DFT results

DFT (r2SCAN) gives VP2 (I4/mcm) a theoretical band gap of 0.0 eV.

hybrid DFT (HSE06) gives O11 Sr4 Zr4 (Pm) a theoretical band gap of 0.7 eV.

DFT-PBEsol gives O47 Rh1 Zr24 (P1) a theoretical band gap of 0.2 eV.

DD-RSH-CAM with spin-orbit coupling gives B2 Bi1 Ga1 O6 (C2) a theoretical band gap of 6.7 eV.